DFT results

## ScCuZn2 (Fm-3m)
DFT (r2SCAN) results
density of states within about 0.2 eV of the Fermi level: 0.351 states/eV per atom
mean Fermi velocity: 5.899 10⁵ m/s
Drude plasma energy (mean over directions): 4.846 eV
resistivity times mean free path, ρλ (mean over directions): 13.57 10⁻¹⁶ Ω m²

## LuScIn2N4 (R-3m)
SCAN+rVV10 results
electron effective mass: 0.20 electron masses

## ZnAlPSe (R3m), +0.8% (0001) biaxial strain
DFT-LDA results
theoretical band gap: 1.81 eV

## Sc3CoPd2 (P4/mmm)
BLYP results
magnetic moment: 0.09 μB per atom

## Zr4Pd4LiAg3 (Imm2)
DFT (r2SCAN) results
formation energy: -0.44 eV per atom

## Mg2Hg4TeSSe4 (C2/m)
HISS results
density of states within about 0.4 eV of the Fermi level: 0.210 states/eV per atom

## BaAuGa3 (I4mm)
optB86b-vdW results
density of states within about 0.2 eV of the Fermi level: 0.424 states/eV per atom

## BeCd3S2Se2 (R3m)
r2SCAN+rVV10 results
theoretical band gap: 1.29 eV

## CaBiSbTiO6 (R3)
rev-vdW-DF2+U results
volume: 14.1 Å³ per atom

## Cs3Rb3ZnHg2Te3 (Imm2)
DFT-LDA results
remark: doubtful: it includes the strain energy of another functional's geometry
formation energy: -0.64 eV per atom

## Na2AgTiF7 (Cm)
DFT (PBEsol) results
mean electronic relative permittivity: 2.657
long-wavelength refractive index (mean over directions): 1.630

## Sc2SbSe (P4/mmm), cell parameters taken from In2SbSe
hybrid DFT (HSE06) results
remark: without LO-TO splitting
highest zone-center phonon: 201 cm⁻¹

## MgRuAs (P4/nmm)
DFT (PBEsol) results
formation energy: -0.41 eV per atom

## Pd2PtSe6 (R-3)
PBEsol+DMFT results
largest lasting moment of a d shell in the paramagnet: 0.038 μB
largest instantaneous moment of a d shell: 0.952 μB
mass enhancement of the quasiparticles: 1.032

## PbGaAlSe4 (P4/nbm)
B3LYP results
elastic constant C44: 15.52 GPa
Poisson's ratio (Hill average): 0.294
longitudinal speed of sound in a polycrystal: 3.074 km/s
transverse speed of sound in a polycrystal: 1.660 km/s
elastic Debye temperature: 180.4 K

## LiRh2NiC (P4/mmm), cell parameters taken from MgRh2NiC
MACE-MPA-0 (machine-learned potential) results
remark: without LO-TO splitting
highest zone-center phonon: 467 cm⁻¹